First-principles data

We ran HSE06 on r2SCAN geometries on an In atom (neighbours O at 2.09, 2.16, 2.21, 2.24 and 2.25 Å; H at 1.97 Å; nearest metal In at 3.19 Å; 1.97 Å from the defect) at an O vacancy holding one H (charge 0; as H on metal; the missing O was bonded to 2 In and 1 Ga; nearest metals In at 2.0 Å, Zn at 2.2 Å, Zn at 2.6 Å, Zn at 2.7 Å and Ga at 2.9 Å) in amorphous InGaZnO4 (cooled at 270 K/ps) (remark: a learned potential made the glass; it may ionize in a larger cell) and found that its net s spin on the atom (in its PAW sphere) is 0.001 electrons, its net p spin on the atom (in its PAW sphere) is 0.003 electrons and its net d spin on the atom (in its PAW sphere) is 0.002 electrons.